Simulation summary

* Al-site Ru in the Σ5 (210)/[001] symmetric tilt GB of RuAl with the CsCl structure, solute concentration per unit boundary area: 0.84 nm⁻²: GGA-PBEsol (remark: not checked against measurements) E_seg at the most stable site vs. the same site type in bulk RuAl (negative if bound) -0.83 eV